Computed values

gas-phase reaction SrCp2 + H2O → SrCp(OH) + CpH by transition-state theory on CCSD(T)//PBE0-D3(BJ) (remark: not checked against measurements; the saddle lies below the separated products; the barrier from the reactants' complex may be much higher) → log10 of the rate per molecule in s⁻¹ under 100 Pa of the co-reactant (200 °C) 0.1, log10 of the rate per molecule in s⁻¹ under 100 Pa of the co-reactant (300 °C) 0.9, log10 of the rate per molecule in s⁻¹ under 100 Pa of the co-reactant (400 °C) 1.2
the gas-phase reaction Ga(NMe2)3 + HF → GaF(NMe2)2 + HNMe2 by transition-state theory on ωB97M-V//PBE0-D3(BJ) (remark: not checked against measurements; the reactants first form a complex; the barrier from the reactants' complex may be much higher) → log10 of the rate per molecule in s⁻¹ under 100 Pa of the co-reactant (300 °C) 6.8, log10 of the rate per molecule in s⁻¹ under 100 Pa of the co-reactant (400 °C) 6.2
the gas-phase reaction SiHMe3 + NH3 → SiMe3(NH2) + H2 by transition-state theory on PBE0-D3(BJ) (remark: not checked against measurements; the barrier from the reactants' complex may be much higher) → log10 of the rate per molecule in s⁻¹ under 100 Pa of the co-reactant (200 °C) -15.4, log10 of the rate per molecule in s⁻¹ under 100 Pa of the co-reactant (300 °C) -12.2, log10 of the rate per molecule in s⁻¹ under 100 Pa of the co-reactant (400 °C) -10.0
gas-phase reaction HfCp2Cl2 + NH3 → HfCpCl2(NH2) + CpH by transition-state theory on ωB97M(2)//PBE0-D3(BJ) (remark: not checked against measurements; the barrier from the reactants' complex may be much higher) → log10 of the rate per molecule in s⁻¹ under 100 Pa of the co-reactant (200 °C) -13.2, log10 of the rate per molecule in s⁻¹ under 100 Pa of the co-reactant (300 °C) -10.4, log10 of the rate per molecule in s⁻¹ under 100 Pa of the co-reactant (400 °C) -8.5
gas-phase reaction PtMe2(cod) + NH3 → PtMe(NH2)(cod) + CH4, cod: 1,5-cyclooctadiene by transition-state theory on PBE0-D3(BJ) (remark: not checked against measurements; the barrier from the reactants' complex may be much higher) → log10 of the rate per molecule in s⁻¹ under 100 Pa of the co-reactant (200 °C) -14.3, log10 of the rate per molecule in s⁻¹ under 100 Pa of the co-reactant (300 °C) -11.3, log10 of the rate per molecule in s⁻¹ under 100 Pa of the co-reactant (400 °C) -9.3
gas-phase reaction P(OiPr)3 + NH3 → P(NH2)(OiPr)2 + iPrOH by transition-state theory on PBE0-D3(BJ) (remark: not checked against measurements; the barrier from the reactants' complex may be much higher) → log10 of the rate per molecule in s⁻¹ under 100 Pa of the co-reactant (200 °C) -20.8, log10 of the rate per molecule in s⁻¹ under 100 Pa of the co-reactant (300 °C) -16.9, log10 of the rate per molecule in s⁻¹ under 100 Pa of the co-reactant (400 °C) -14.0
the gas-phase reaction Rh(tfac)3 + H2 → RhH(tfac)2 + Htfac, tfac: trifluoroacetylacetonato by transition-state theory on ωB97M-V//PBE0-D3(BJ) (remark: not checked against measurements; oxidative addition wasn't searched) → log10 of the rate per molecule in s⁻¹ under 100 Pa of the co-reactant (200 °C) -12.1, log10 of the rate per molecule in s⁻¹ under 100 Pa of the co-reactant (300 °C) -9.2, log10 of the rate per molecule in s⁻¹ under 100 Pa of the co-reactant (400 °C) -7.1
gas-phase reaction Ga(OEt)3 + NH3 → Ga(NH2)(OEt)2 + EtOH by transition-state theory on ωB97M(2)//PBE0-D3(BJ) (remark: not checked against measurements; the saddle lies below the separated products; the reactants first form a complex; the barrier from the reactants' complex may be much higher) → log10 of the rate per molecule in s⁻¹ under 100 Pa of the co-reactant (200 °C) 4.3, log10 of the rate per molecule in s⁻¹ under 100 Pa of the co-reactant (300 °C) 4.0, log10 of the rate per molecule in s⁻¹ under 100 Pa of the co-reactant (400 °C) 3.8
gas-phase reaction AuMe3(PMe3) + H2O → AuMe2(OH)(PMe3) + CH4 by transition-state theory on CCSD(T)//PBE0-D3(BJ) (remark: not checked against measurements; the barrier from the reactants' complex may be much higher) → log10 of the rate per molecule in s⁻¹ under 100 Pa of the co-reactant (200 °C) -12.9, log10 of the rate per molecule in s⁻¹ under 100 Pa of the co-reactant (300 °C) -10.2, log10 of the rate per molecule in s⁻¹ under 100 Pa of the co-reactant (400 °C) -8.2
the gas-phase reaction Co(acac)(C2H4)2 + H2 → CoH(C2H4)2 + Hacac, acac: acetylacetonato by transition-state theory on ωB97M-V//PBE0-D3(BJ) (remark: not checked against measurements; the saddle lies below the separated products; a ground state's spin is unsure; oxidative addition wasn't searched) → log10 of the rate per molecule in s⁻¹ under 100 Pa of the co-reactant (200 °C) -8.9, log10 of the rate per molecule in s⁻¹ under 100 Pa of the co-reactant (300 °C) -6.6, log10 of the rate per molecule in s⁻¹ under 100 Pa of the co-reactant (400 °C) -5.0
gas-phase reaction Co(acac)2 + HF → CoF(acac) + Hacac, acac: acetylacetonato by transition-state theory on r²SCAN-D4//PBE0-D3(BJ) (remark: not checked against measurements; the saddle lies below the separated products; the barrier from the reactants' complex may be much higher) → log10 of the rate per molecule in s⁻¹ under 100 Pa of the co-reactant (200 °C) 2.0, log10 of the rate per molecule in s⁻¹ under 100 Pa of the co-reactant (300 °C) 3.2, log10 of the rate per molecule in s⁻¹ under 100 Pa of the co-reactant (400 °C) 3.2
gas-phase reaction SiMe2(NMe2)2 + H2O → SiMe(NMe2)2(OH) + CH4 by transition-state theory on CCSD(T)//PBE0-D3(BJ) (remark: not checked against measurements; the barrier from the reactants' complex may be much higher) → log10 of the rate per molecule in s⁻¹ under 100 Pa of the co-reactant (200 °C) -20.3, log10 of the rate per molecule in s⁻¹ under 100 Pa of the co-reactant (300 °C) -16.4, log10 of the rate per molecule in s⁻¹ under 100 Pa of the co-reactant (400 °C) -13.7
gas-phase reaction AsEt3 + H2O → AsEt2(OH) + C2H6 by transition-state theory on ωB97M(2)//PBE0-D3(BJ) (remark: not checked against measurements; the barrier from the reactants' complex may be much higher) → log10 of the rate per molecule in s⁻¹ under 100 Pa of the co-reactant (200 °C) -26.9, log10 of the rate per molecule in s⁻¹ under 100 Pa of the co-reactant (300 °C) -21.7, log10 of the rate per molecule in s⁻¹ under 100 Pa of the co-reactant (400 °C) -18.0
gas-phase reaction Ge(dmap)2 + H2O → Ge(OH)(dmap) + Hdmap, dmap: 1-dimethylamino-2-propoxo by transition-state theory on r²SCAN-D4//PBE0-D3(BJ) (remark: not checked against measurements; the barrier from the reactants' complex may be much higher) → log10 of the rate per molecule in s⁻¹ under 100 Pa of the co-reactant (200 °C) -2.9, log10 of the rate per molecule in s⁻¹ under 100 Pa of the co-reactant (300 °C) -2.1, log10 of the rate per molecule in s⁻¹ under 100 Pa of the co-reactant (400 °C) -1.5
the gas-phase reaction WF6 + SiH4 → WHF5 + SiH3F by transition-state theory on PBE0-D3(BJ) (remark: not checked against measurements) → log10 of the rate per molecule in s⁻¹ under 100 Pa of the co-reactant (200 °C) -8.5, log10 of the rate per molecule in s⁻¹ under 100 Pa of the co-reactant (300 °C) -6.4, log10 of the rate per molecule in s⁻¹ under 100 Pa of the co-reactant (400 °C) -5.0
the gas-phase reaction Mo(OMe)6 + H2O → Mo(OH)(OMe)5 + MeOH by transition-state theory on PBE0-D3(BJ) (remark: not checked against measurements; the barrier from the reactants' complex may be much higher) → log10 of the rate per molecule in s⁻¹ under 100 Pa of the co-reactant (200 °C) -5.6, log10 of the rate per molecule in s⁻¹ under 100 Pa of the co-reactant (300 °C) -4.4, log10 of the rate per molecule in s⁻¹ under 100 Pa of the co-reactant (400 °C) -3.5
the gas-phase reaction Ge(NEt2)4 + H2O → Ge(NEt2)3(OH) + HNEt2 by transition-state theory on ωB97M(2)//PBE0-D3(BJ) (remark: not checked against measurements; the barrier from the reactants' complex may be much higher) → log10 of the rate per molecule in s⁻¹ under 100 Pa of the co-reactant (200 °C) -7.7, log10 of the rate per molecule in s⁻¹ under 100 Pa of the co-reactant (300 °C) -6.1, log10 of the rate per molecule in s⁻¹ under 100 Pa of the co-reactant (400 °C) -4.9
gas-phase reaction Te(NEtMe)2 + NH3 → Te(NH2)(NEtMe) + HNEtMe by transition-state theory on ωB97M(2)//PBE0-D3(BJ) (remark: not checked against measurements; the barrier from the reactants' complex may be much higher) → log10 of the rate per molecule in s⁻¹ under 100 Pa of the co-reactant (200 °C) -6.6, log10 of the rate per molecule in s⁻¹ under 100 Pa of the co-reactant (300 °C) -5.0, log10 of the rate per molecule in s⁻¹ under 100 Pa of the co-reactant (400 °C) -3.9
gas-phase reaction AlMe2(OiPr) + NH3 → AlMe2(NH2) + iPrOH by transition-state theory on r²SCAN-D4//PBE0-D3(BJ) (remark: not checked against measurements; the saddle lies below the separated products; the reactants first form a complex; the barrier from the reactants' complex may be much higher) → log10 of the rate per molecule in s⁻¹ under 100 Pa of the co-reactant (200 °C) 3.0, log10 of the rate per molecule in s⁻¹ under 100 Pa of the co-reactant (300 °C) 3.9, log10 of the rate per molecule in s⁻¹ under 100 Pa of the co-reactant (400 °C) 4.6
gas-phase reaction MoOBr3 + H2 → Mo(O)HBr2 + HBr by transition-state theory on ωB97M(2)//PBE0-D3(BJ) (remark: not checked against measurements) → log10 of the rate per molecule in s⁻¹ under 100 Pa of the co-reactant (200 °C) -8.0, log10 of the rate per molecule in s⁻¹ under 100 Pa of the co-reactant (300 °C) -5.9, log10 of the rate per molecule in s⁻¹ under 100 Pa of the co-reactant (400 °C) -4.4
gas-phase reaction InEt2(hmds) + H2O → InEt2(OH) + SiMe3(NHSiMe3), hmds: bis(trimethylsilyl)amido by transition-state theory on ωB97M(2)//PBE0-D3(BJ) (remark: not checked against measurements; the saddle lies below the separated products; the reactants first form a complex; the barrier from the reactants' complex may be much higher) → log10 of the rate per molecule in s⁻¹ under 100 Pa of the co-reactant (200 °C) 3.9, log10 of the rate per molecule in s⁻¹ under 100 Pa of the co-reactant (300 °C) 3.6, log10 of the rate per molecule in s⁻¹ under 100 Pa of the co-reactant (400 °C) 3.4
the gas-phase reaction La(dmap)3 + H2O → La(OH)(dmap)2 + Hdmap, dmap: 1-dimethylamino-2-propoxo by transition-state theory on ωB97M(2)//PBE0-D3(BJ) (remark: not checked against measurements; the saddle lies below the separated products; the reactants first form a complex; the barrier from the reactants' complex may be much higher) → log10 of the rate per molecule in s⁻¹ under 100 Pa of the co-reactant (200 °C) 4.2, log10 of the rate per molecule in s⁻¹ under 100 Pa of the co-reactant (300 °C) 5.2, log10 of the rate per molecule in s⁻¹ under 100 Pa of the co-reactant (400 °C) 5.9
the gas-phase reaction ZrBr4 + HF → ZrFBr3 + HBr by transition-state theory on ωB97M-V//PBE0-D3(BJ) (remark: not checked against measurements; the barrier from the reactants' complex may be much higher) → log10 of the rate per molecule in s⁻¹ under 100 Pa of the co-reactant (200 °C) 3.1, log10 of the rate per molecule in s⁻¹ under 100 Pa of the co-reactant (300 °C) 3.2, log10 of the rate per molecule in s⁻¹ under 100 Pa of the co-reactant (400 °C) 3.3
gas-phase reaction Zr(MeCp)2Me(OMe) + H2O → Zr(MeCp)Me(OH)(OMe) + MeCpH by transition-state theory on PBE0-D3(BJ) (remark: not checked against measurements; the barrier from the reactants' complex may be much higher) → log10 of the rate per molecule in s⁻¹ under 100 Pa of the co-reactant (200 °C) -6.5, log10 of the rate per molecule in s⁻¹ under 100 Pa of the co-reactant (300 °C) -4.9, log10 of the rate per molecule in s⁻¹ under 100 Pa of the co-reactant (400 °C) -3.8